Crystal	Space group	System	Method	Remark	Result
monoclinic HfO₂	-	Na(Hf) center, net spin moment: 2 μB for charge +1, 1 μB for charge 0	r²SCAN + one-dimensional multiphonon theory with HSE06 coupling	the same atoms are lower as another defect; one charge would lose its carrier to a band; the host also self-traps holes; from an extrapolated curve; near or past the s-wave limit, so it only shows fast capture; such values missed their lab check badly, and real capture can be far faster	direct multiphonon hole capture cross-section at 300 K, charge state 0 3.4e-18 cm²
InGaZnO₄	P2/m, no. 10	S(O) center, with an ordered cation distribution, O site with local environment 2 Ga + 2 Zn, mean neighbour distance 1.99 Å, net spin moment 1 μB when the charge is +3 and 0 μB when it is +2, in a metastable geometry when it is +3	HISS + one-dimensional multiphonon theory with HSE06 coupling	one charge is never the lowest (negative U); an unsure charge correction; the repulsion is overstated; such values missed their lab check badly, and real capture can be far faster	direct multiphonon hole capture cross-section at 300 K, charge state +2 2.8e-22 cm²
HfZrO4	Pc	Co on Hf's site, net spin 2 μB at charge +1 and 3 μB at charge 0, in a metastable form at charge 0	r²SCAN + one-dimensional multiphonon theory with HSE06 coupling	the same atoms are lower as another defect; a lower electronic state was found; the host also self-traps holes; from an extrapolated curve; such values missed their lab check badly, and real capture can be far faster	direct multiphonon hole capture cross-section at 300 K, charge state 0 1.1e-15 cm²
4H-SiC	P63mc	Be on C's site, on the quasi-cubic site of C, net spin 2 μB at charge 0 and 1 μB at charge -1	HSE06 + one-dimensional multiphonon theory	the same atoms are lower as another defect; the spin is unsure; the carrier changes its orbital on the way; from an extrapolated curve; other routes probably dominate; such values missed their lab check badly, and real capture can be far faster	σn (direct multiphonon, 300 K, q = 0) 2.7e-20 cm²; σn (direct multiphonon, 150 K, q = 0) 1.7e-20 cm²; σn (direct multiphonon, 450 K, q = 0) 6.5e-20 cm²; electron capture coefficient Cn at 300 K by direct multiphonon capture, initial charge state 0 5.3e-13 cm³/s; Eσ for electron capture near 300 K, initial charge state q = 0 0.04 eV; direct multiphonon hole capture cross-section at 300 K, charge state -1 2.2e-19 cm²
wurtzite GaN	P6₃mc, no. 186	Hᵢ–Sc(Ga) complex, net spin moment: 1 μB for charge 0, 0 μB for charge -1	r²SCAN + one-dimensional multiphonon theory with HSE06 coupling	one charge is never the lowest (negative U); the pair isn't bound at some charges; from an extrapolated curve; other routes probably dominate; such values missed their lab check badly, and real capture can be far faster	direct multiphonon hole capture cross-section at 300 K, charge state -1 1.1e-14 cm²
beta-Si₃N₄	P6₃/m, no. 176	Ptᵢ center, net spin moment: 1 μB for charge -1, 0 μB for charge -2	HISS + one-dimensional multiphonon theory with HSE06 coupling	one charge is never the lowest (negative U); such values missed their lab check badly, and real capture can be far faster	σn (direct multiphonon, 300 K, q = -1) 4.6e-20 cm²
diamond cubic Si	Fd-3m	interstitial Sc, net spin 1 μB at charge +2 and 2 μB at charge +1	r²SCAN + one-dimensional multiphonon theory with HSE06 coupling	the spin is unsure; from an extrapolated curve; other routes probably dominate; such values missed their lab check badly, and real capture can be far faster	σn (direct multiphonon, 300 K, q = +2) 1e-21 cm²; direct multiphonon hole capture cross-section at 300 K, charge state +1 8.2e-19 cm²
alpha-quartz SiO2	P3221	Sn on Si's site next to a vacancy of O, net spin 0 μB at charge 0 and 1 μB at charge -1	DD-r²SCAN + one-dimensional multiphonon theory with HSE06 coupling	from an extrapolated curve; such values missed their lab check badly, and real capture can be far faster	σn (direct multiphonon, 300 K, q = 0) 6.9e-15 cm²
β-Ga₂O₃	-	Mn(Ga) center, Ga site, CN = 6 (O), d_avg = 2.00 Å, M = 4 μB (q = 0), 5 μB (q = -1)	HSE06 + one-dimensional multiphonon theory	depends on where the coupling is taken; such values missed their lab check badly, and real capture can be far faster	σn (direct multiphonon, 300 K, q = 0) 7.6e-17 cm²; σn (direct multiphonon, 150 K, q = 0) 6.5e-17 cm²; σn (direct multiphonon, 450 K, q = 0) 8.9e-17 cm²; electron capture coefficient Cn at 300 K by direct multiphonon capture, initial charge state 0 1.7e-09 cm³/s; Eσ for electron capture near 300 K, initial charge state q = 0 0.01 eV